Computed values

B2 NiAl [Pm-3m], Cr on Al's site / r²SCAN (remark: not checked against measurements) / elastic dipole P, with P_ij = P δ_ij (positive for expansion of the host) 1.5 eV
S substituting for Cu at the coincidence interface of Al-terminated θ-CuAl2(001) with TiN(001), substituting for Cu 1.5 Å from the interface plane, one solute atom per 0.72 nm², matched at 1:4 surface cells, rotated by 0°, TiN strained by 0.3% and 0.3% / r²SCAN (remark: not checked against measurements; an idealized interface, with no sites tried inside the TiN; the solute relaxes over 1 Å off that site) / bulk-to-segregation-site energy difference for the solute, substitutional in bulk CuAl2 as reference (negative = exothermic segregation) -0.70 eV
a shorted capacitor of polar (Pca21) Hf0.5Zr0.5O2 (001) between Zr-ended ZrB2(0001) electrodes, 8 cation planes thick, ordered alloy, AlB2-type ZrB2 strained to fit the film, abrupt single-domain model, polarization counted from cubic fluorite / RPBE on r²SCAN+rVV10 geometries (remark: the same calculation in HSE06 missed its lab check; the film became distorted at an interface) / electron Schottky barrier height with polarization pointing away from the interface 0.79 eV / Φ_n (P pointing toward the interface) 0.42 eV / hole Schottky barrier height with polarization pointing away from the interface 3.35 eV / E_F − E_V at the interface that the polarisation points towards 3.72 eV
Cr + Te system (two neutral atoms in free space), lowest electronic state found, head-on collision, by centre-of-mass energy / scalar-relativistic CCSD(T) (remark: not checked against measurements) / closest-approach distance at 1 eV 1.922 Å / closest-approach distance at 3 eV 1.831 Å / closest-approach distance at 10 eV 1.648 Å / closest-approach distance at 30 eV 1.411 Å / closest-approach distance at 100 eV 1.129 Å
InAs (space group F-43m) doped with 5.6×10²⁰ cm⁻³ Ge occupying 3.12% of the As sublattice, periodic array of neutral dopants, at the undoped r2SCAN+rVV10 lattice, no spin-orbit coupling / HSE06 on r²SCAN geometries (remark: this method missed its lab check) / calculated ΔE_g on doping (host-like band edges) -0.053 eV
the gas-phase dissociation WOF4⁺ → WF4 + O⁺ / ωB97M-V//ωB97X-D3(BJ) (remark: not checked against measurements) / dissociation energy at 0 K 7.82 eV
reaction Ru(acac)3(g) + 9/2 H2(g) → Ru(s) + 3 CH3CCH(g) + 3 C2H2(g) + 6 H2O(g), acac: acetylacetonate / RPBE//rev-vdW-DF2 (remark: this method missed its lab check, putting depositions too far uphill) / reaction energy without zero-point or thermal corrections 8.54 eV / thermodynamic driving force as ΔG of reaction at 200 °C, each gas at 1 bar 2.81 eV / thermodynamic driving force as ΔG of reaction at 300 °C, each gas at 1 bar 1.61 eV / thermodynamic driving force as ΔG of reaction at 400 °C, each gas at 1 bar 0.44 eV
gaseous CuCl(C2Me2), name: (2-butyne)chlorocopper / ωB97M-V without VV10//ωB97X-D3(BJ) / electric dipole moment 7.36 D
sellaite (magnesium difluoride), point defect W_{Mg}, in the growth that favours it most, with chemical potentials relative to the elements of 0 eV for W and -4.76 eV for Mg / r²SCAN with HSE06 band edges (remark: not checked against measurements) / formation energy at the VBM for charge state +1 -3.20 eV / formation energy at the VBM for charge state 0 4.43 eV / formation energy at the VBM for charge state -1 13.85 eV / formation energy at the VBM for charge state -2 22.77 eV / defect formation energy with E_F halfway between the VBM and CBM 1.53 eV
amorphous ternary oxide containing indium and zinc in a mole ratio of 1 to 5, O atom (of a hydroxyl; neighbours Zn at 2.04 Å (which has 5 O), In at 2.14 Å (5 O), Zn at 2.14 Å (4 O); H at 1.017 Å; 1.02 Å from the defect) at interstitial H (charge -1; as a hydroxyl; nearest metals Zn at 2.3 Å, Zn at 2.3 Å, In at 2.5 Å, Zn at 2.6 Å and Zn at 2.6 Å) / r²SCAN ΔSCF (remark: a learned potential made the glass; it may ionize in a larger cell; metals trap two of the electrons, and in HSE06 such forms are almost never as stable as charge +1; includes a lasting rearrangement of the glass; without the cell's charged background, about 0.2 eV higher per unit of positive charge) / O 1s core-level binding energy shift relative to the O average in the defect-free film 1.21 eV
anatase titanium(IV) oxide [I4_1/amd, no. 141], point defect Cu_{Ti}, charge 0, spin 3/2, about C2v symmetry, nucleus: Ti with 6 O at 1.88 to 1.98 Å, 3.75 Å from the atom with the most spin, mean of 2 alike / PBEsol on HSE06 geometries (remark: a lower, rearranged state exists) / ∫(ρ↑ − ρ↓) dV over the atom's Voronoi cell 0.023 electrons
Al2O3 [R-3c], corundum-type structure, in tension along [10-11], other stresses relaxed / PBEsol / true tensile stress σ at ε = 15% 31.2 GPa / true tensile stress σ at ε = 17.5% 30.3 GPa
decomposition of adsorbed CH2OH to adsorbed CH2 and adsorbed OH on the Rh(211) surface / harmonic transition-state theory on optB88-vdW//rev-vdW-DF2 (remark: the same calculation in rev-vdW-DF2 missed its lab check on barriers) / log10 k_fwd (s⁻¹) at 200 °C 6.3 / log10 k_fwd (s⁻¹) at 300 °C 7.6 / log10 k_fwd (s⁻¹) at 400 °C 8.6 / log₁₀(k_−1/s⁻¹), reverse step, per site with θ = 1 for each reacting adsorbate, T = 300 °C 0.9
He + Pt system (two neutral atoms in free space), lowest electronic state found, relative to the separate atoms / scalar-relativistic ωB97M-V (remark: not checked against measurements; lacks spin-orbit coupling, which matters here) / V(r = 0.6 Å) 141.1 eV / V(r = 0.7 Å) 80.61 eV / V(r = 0.8 Å) 47.01 eV / V(r = 0.9 Å) 27.50 eV / V(r = 1 Å) 15.94 eV / V(r = 1.1 Å) 9.099 eV
freestanding Hf0.5Zr0.5O2 membrane with (101) faces and 16 cation layers, derived from the polar oIII polymorph (Pca2_1), polar axis c, Hf and Zr in alternate planes, bare / PBEsol on r²SCAN+rVV10 geometries (remark: not checked against measurements) / bulk energy difference ΔE, parent phase minus monoclinic (P21/c) phase 55.2 meV per cation
Cu2O(100) with 5.6 bridging OH per nm² (a model of copper's native oxide), reaction O-H* + Hf(NMe2)4 → O-Hf(NMe2)3* + HNMe2 (Hf(NMe2)4 = tetrakis(dimethylamido)hafnium) at a full inhibitor layer of bis(dimethylamino)dimethylsilane (bound by SiMe2(NMe2)2 + H* → SiC4H12N* + C2H7N; 1.4 per nm²), 1.43 nm² cell / r²SCAN+rVV10 (remark: not checked against measurements; an unconfirmed saddle) / transition-state energy relative to the separated reactants -0.64 eV / energy barrier with respect to the adsorbed state 0.39 eV